First-principles data

gas-phase abstraction Ni(EtCp)2 + OH → Ni(cyclo[C(CHCH3)CHCHCHCH])(EtCp) + H2O by ωB97X-D3(BJ) => S(products) − S(reactants) at 298 K and 1 bar -2.8 J/(mol K), reaction zero-point energy change ΔE_ZPE 2.5 kJ/mol